First-principles data

MS-PBEl run on NiV₂O₆ (nickel metavanadate) in #38, titanium replacing vanadium (Ti(V)) (7-fold site), 1-in-8 replacement finished: net spin moment of the cell = 7 μB, largest spin moment on one atom = 1.625 μB
DFT-r2SCAN run on As2 S2 Se1, zinc replacing arsenic (ZnAs) (site 2 of 2) in a sheet, 1-in-8 replacement finished: net spin moment of the cell = 1 μB, largest spin moment on one atom = 0.216 μB